Computed values

rocksalt silicon carbide(331) (space group No. 225) | r²SCAN | E_vac − E_F: 4.20 eV; vs experiment: SiC (4H, P63mc): work function = 4.5 eV
Mg2AlSiB4 (space group No. 187) | r²SCAN | formation energy per atom: -0.08 eV atom⁻¹